{"formula": "Mg4Hg", "sg": "I4/m", "xc": "r²SCAN", "bulk modulus [GPa]": 45}